Computed values

At the LDA level, Sc2ZrWRu4 (space group R-3m, No. 166) shows a bulk modulus of 222 GPa.
At the r2SCAN+U level, zinc metaborate (ZnB2O4) (space group I-4, No. 82) shows a bulk modulus of 201 GPa.